First-principles data

crystal; space group; method; formation enthalpy [eV per atom]
Ba₂Zn₂(PO₄)₂(SeO₃); P2₁/c, monoclinic; r²SCAN; -2.39